Calculated properties

H-MoTe<sub>2</sub> (one layer) over a polar α-In<sub>2</sub>Se<sub>3</sub>-prototype Ga<sub>2</sub>Te<sub>3</sub> monolayer (2×2 on √3×√3 cells, rotated by 30°, the polar layer strained to fit, the polar layer's dipole towards H-MoTe2, which lies on its fourfold side) was studied in r2SCAN+rVV10 (remark: not checked against measurements), where its valence band offset (H-MoTe2's edge minus the polar layer's) equals -0.548 eV, its valence band edge of H-MoTe2 relative to the vacuum below the polar layer equals -5.905 eV, its conduction band offset (H-MoTe2's edge minus the polar layer's) equals 0.258 eV and its conduction band edge of H-MoTe2 relative to the vacuum below the polar layer equals -4.718 eV.